Crystal; Symmetry; Case; Functional; Remark; Result
cluster of 4 rhenium atoms on adsorbate-free CoSi2(111) whose surface is a Si-Co-Si trilayer; -; most stable three-dimensional or standing geometry; r²SCAN+rVV10; -; "shortest Re-Re bond length in the cluster 2.43 angstrom; shortest adsorbate–Si(surface) distance 2.40 angstrom; net Bader charge of the cluster -0.43 e; net spin magnetization of the cluster by Hirshfeld partitioning 0.0 Bohr magnetons; adhesion energy relative to the free cluster frozen in its supported geometry (positive = bound) 17.77 eV"
4H-CSi; -; boron at the carbon position adjacent to vanadium at the silicon position, 4H structure, net charge 0, at the C position with 4 Si atoms 1.89 Å away and the Si position with 4 C atoms 1.88 to 1.89 Å away; r2SCAN meta-GGA; such values missed their lab check; "C 1s binding-energy shift from the defect-free crystal in the initial-state approximation (average of 3 atoms 2.4 Å from the defect center) 0.04 eV; Si 2p binding-energy shift from the defect-free crystal in the initial-state approximation (average of 3 atoms 2.5 Å from the defect center) -0.35 eV; Si 2p binding-energy shift from the defect-free crystal in the initial-state approximation (average of 4 atoms 3.2 Å from the defect center) 0.06 eV; initial-state C 1s core-level binding energy shift relative to the pristine crystal for an atom 3.3 Å from the defect center -0.09 eV; Si 2p binding-energy shift from the defect-free crystal in the initial-state approximation (average of 3 atoms 3.8 Å from the defect center) 0.11 eV; initial-state C 1s core-level binding energy shift relative to the pristine crystal for an atom 4.0 Å from the defect center 0.19 eV"
the aqueous cleavage of the Ti-O bond of Ti(OH)3-OTi(OH)3 (a cluster model of TiO2) by OH⁻; -; 6 further explicit waters, etchant at 1 mol/L, hydrolysis; ωB97M-V/C-PCM//B3LYP-D4; "this method missed its lab check; the metal has fewer neighbors than in many solids, so may react far more easily than its film; the metal may hold too few waters; ωB97M-V's barriers on metals are below measured ones; forms with a further bridge, which can be much lower, were left out"; "Δ‡G at 25 °C (greatest increase from the reactants or any preceding local minimum) 35.7 kJ mol⁻¹; log10 of the Eyring rate constant per bond (s⁻¹) at 25 °C and 1 M etchant 6.5"
a single Cr adatom at an A step (with a square microfacet) of Au(111); -; -; r²SCAN+rVV10; this method missed its lab check on barriers; "hop barrier on the terrace at the top of the step 0.072 eV; Ea for hopping along the step foot 0.436 eV; step-descent barrier by hopping, from the upper step edge 0.382 eV; Ehrlich-Schwoebel (ES) barrier, hopping mechanism, as descent saddle minus terrace saddle 0.330 eV; step-down diffusion barrier via atomic exchange, relative to the upper-edge site 0.137 eV; saddle-point energy for step descent by exchange relative to the terrace-diffusion saddle point 0.085 eV"
interstitial O near the interface of amorphous Al2O3 on amorphous InGaZn4O7; -; 0.7 Å into the amorphous Al2O3 from interface 1, bonded to 1 Al + 3 Zn at charge +1, bonded to 1 Al + 1 Ga + 1 Zn at charge -2; HSE06 hybrid DFT; "one site in one model; the defect moves or rebonds away from this site; not converged with the cell's size; this method missed its lab check"; effective correlation energy U (negative for negative-U behavior), charge state -1 -0.33 eV
HfO2/SiO2 bilayer on (001) silicon; -; "Si atom (bonded to 1 H at 1.50 Å, 2 O at 1.63 to 1.65 Å and 1 Si at 2.41 Å; bonded to the added H; 0.4 Å into the amorphous SiO2 from the Si/SiO2 interface at the channel's upper face) at interstitial H (charge -1; 1.4 Å into the amorphous SiO2 from the Si/SiO2 interface at the channel's upper face) in a stack"; HSE06 hybrid DFT; one small model of the interface; ground-state IAO charge of Si 1.13 e
MgO; -; gallium-vacancy pair (Ga_Mg–V_Mg), charge 0, spin 1/2, about Cs symmetry, nucleus: O with 5 Mg at 2.13 to 2.23 Å, with the most spin; PBEsol on HSE06 geometries; HSE06, which gave the structure, may spread the hole too far; "¹⁷O Fermi contact term -22.3 MHz; anisotropic part b of the ¹⁷O hyperfine interaction (A∥ = a_iso + 2b) -67.7 MHz; eQV_zz/h at the ¹⁷O nucleus -7.86 MHz; net unpaired spin inside the atomic Voronoi polyhedron 0.464 electrons"
PtSSe(S-Pt-Se)/PtSe2 in AbC AbC stacking, PtSSe on top and its atoms listed from the bottom; -; atomic planes listed from the bottom, A/B/C for anions, layers strained to share one in-plane unit cell; r²SCAN+rVV10; not checked against measurements; calculated bandgap 0.66 eV
an extra Nb atom in amorphous Ta4N; -; relaxed from the largest voids, mean over sites; RPBE on r²SCAN geometries; "the same calculation in r2SCAN missed its lab check; a learned potential made the glass; single hops understate the barrier to diffusion"; "minimum single-hop barrier 2.21 eV; solution energy at the saddle point of the lowest-barrier hop, relative to bulk Nb 2.35 eV"
reaction of AlCl2(H2O)–NHAl(OH)2(H2O) (model compound for AlN) with HF and the H3O⁺ ion that cleaves the Al–N linkage in water; -; 3 additional explicit water molecules, 1 M preassociated etchant, incoming ligand binds to the metal first; ωB97M-V/C-PCM//B3LYP-D4; "this method missed its lab check; includes the metal's uptake of water; the metal may hold too few waters; forms with a further bridge, which can be much lower, were left out"; "ΔG(separated reactants → reactant complex) at 25 °C -62.0 kJ mol⁻¹; G(TS1) − G(separated reactants) for Al–F formation at 25 °C -57.0 kJ mol⁻¹; Gibbs free energy of the intermediate (bond intact, new non-water ligand on the metal) relative to the separated reactants at 25 °C -107.5 kJ mol⁻¹; ΔG of TS2 vs. separated reactants (Al–N cleavage, 25 °C) -50.4 kJ mol⁻¹; product-complex free energy at 25 °C, referenced to the free reactants -153.0 kJ mol⁻¹"
(101)-oriented alpha-cristobalite SiO2 with 4.9 Q3 Si-OH surface sites per nm²; -; band of the O-H stretch of OH bonded to Si (one mode per cell) at the reacting site before the step O-SiMe3* + AlMe2(OiPr) → O-AlMe(OiPr)* + SiMe4 (earlier: SiMe3(NMe2) binds at O-H and loses NMe2 as HNMe2), 1.6 nm² per periodic cell; r²SCAN+rVV10; -; "mean length of the bonds involved in the stretch 0.963 angstrom; interatomic force constant along the bond axis, from the Cartesian Hessian 48.9 eV/Å²"
alpha-Al2O3; R-3c, #167; bismuth at the aluminum position, overall spin moment 0 μB when the defect charge is +2, 1 μB when it is +1; HISS; such barriers missed their lab check, and real ones can be far lower; "classical hole capture barrier at charge +1 from the configuration coordinate diagram 0.58 eV; Marcus-theory energy barrier to hole capture, initial charge +1 0.38 eV"
elementary step Hf(CH3)* + H* -> Hf* + CH4* on the Si-terminated HfSi(210) surface (axes b < c < a); -; -; r²SCAN+rVV10//rev-vdW-DF2; this method puts whole depositions too far uphill; ΔrE for separately adsorbed species 0.63 eV
H/Si(110) (H-capped everywhere but the reacting site); -; "band of the rock of GeH3 bonded to Si (mixed with the motion of the slab's own bonds; 4 modes per cell) at the reacting site after the step Ge2H6(g) → GeH3* + GeH3* (at two top atoms that face each other across a trough (bare Si and bare Si)), 1.3 nm² per periodic cell"; DFT (PBEsol); "the product may have lower forms; less sure, as it couples to atoms that were held"; intensity-weighted band center in the harmonic approximation 455 cm-1
one Sn atom filling a single Ti vacancy 5.1 Å beneath the Si/Ti-terminated (210) facet of TiSi; -; a > c > b; r²SCAN+rVV10 on rescaled rev-vdW-DF2 geometries; the same calculation in rev-vdW-DF2 missed its lab check on pure metals; formation energy of substitutional Sn on the Ti site (relative to bulk solid α-Sn and Ti) 4.89 eV
amorphous Si2N2O with 1.7 NH2, 3.4 OH and 3.4 NH per nm²; -; reaction NH2* + H2S → SH* + NH3 (surface group's replacement), A_cell = 1.18 nm²; RPBE//r²SCAN+rVV10; "not checked against measurements; a higher saddle may lie on the way; its edge-sharing tetrahedra may be unusually reactive; one patch of a glass that a learned potential made; the by-product is still bonded"; transition-state energy relative to the adsorbed products 0.12 eV
SiHI2 on iPr-amd-precovered Ni/Si-terminated NiSi(111) (1.3 iPr-amd/nm²); -; 1.54 nm² cell, iPr-amd: N,N'-diisopropylacetamidinate; r²SCAN+rVV10//rev-vdW-DF2; the same calculation in rev-vdW-DF2 missed its lab check on clean surfaces; E_form (ref. HI(g), SiH4(g), H2(g)) -2.79 eV
m-HfO2; -; rhodium at the hafnium position, charge -2, spin 1/2, about C1 symmetry, nucleus: O with 3 Hf at 2.07 to 2.12 Å, 2.81 Å from the atom with the most spin; r²SCAN on HSE06 geometries; -; "eQV_zz/h at the ¹⁷O nucleus 2.19 MHz; net unpaired spin inside the atomic Voronoi polyhedron 0.006 electrons"
gas-phase reaction Ru(acac)2(CO)2 + C6H5OH → Ru(OC6H5)(acac)(CO)2 + Hacac; -; "second reactant: a molecular model of a phenolic hydroxyl; surface modeled: an oxidised carbon mask, or a resist; Hacac: acetylacetone (enol), acac: acetylacetonate"; PBE0-D3(BJ)//ωB97X-D3(BJ); "not checked against measurements; the saddle lies below the separated products"; enthalpy of activation at 298 K (singlet pathway, from separated reactants) 4.4 kJ mol⁻¹
AlN (0001) face bearing H2O on one in four first-layer Al atoms and OH on all the others, once it has adsorbed 4.0 HCl/nm²; -; 1.00 nm² slab cell; r²SCAN+rVV10; "a rebuilt layer, which a real surface needn't reach; the polar slab has an unscreened field; the starting surface has a lower form"; "initial mean Bader charge of surface Al later bonded to 1 added Cl 2.52 e; average Bader charge on surface Al atoms with 1 added Cl, after surface modification 2.49 e; initial mean bond distance to back-bonded N neighbors, intact bonds, for surface Al that takes up 1 added Cl 1.895 angstrom; mean Al–N back-bond length after modification, intact back bonds of surface Al bonded to 1 added Cl 1.871 angstrom"
hexagonal MoP; P-6m2, #187; gallium at the phosphorus position; r2SCAN meta-GGA; -; "QTAIM atomic charge q(Ga) -0.11 e; Ga site moment, m(Ga) 0 Bohr magnetons; defect relaxation volume 2.9 Å^3; minimum Ga-Mo distance 2.53 angstrom; minimum Ga-P distance 3.14 angstrom"
gaseous As(NEtMe)2(OH); -; name: bis(ethylmethylamino)(hydroxy)arsine; binary-encounter-Bethe (BEB) theory on G0W0 levels//ωB97X-D3(BJ); not checked against measurements; electron energy at the ionization cross section maximum 74 eV
C2H5* dissociation to C2H4* + H* on the HfN(100) surface exposing both Hf and N; -; -; rev-vdW-DF2; not checked against measurements; ΔrE for separately adsorbed species 0.37 eV
B(OH)2-OSi(OH)3 + F⁻ reaction in water (B-O cleavage, borosilicate glass cluster model); -; explicit solvation by 6 further H2O, 1 mol dm⁻³ etchant, by an associative mechanism; ωB97M-V/C-PCM//B3LYP-D4; this method missed its lab check; "ΔG(separated reactants → reactant complex) at 25 °C -3.6 kJ mol⁻¹; G(TS1) − G(separated reactants) for B–F formation at 25 °C 19.5 kJ mol⁻¹; Gibbs energy of the addition intermediate at 25 °C measured from the isolated reactants -15.1 kJ mol⁻¹; ΔG of TS2 vs. separated reactants (B–O cleavage, 25 °C) 42.2 kJ mol⁻¹; product-complex free energy at 25 °C, referenced to the free reactants -0.9 kJ mol⁻¹"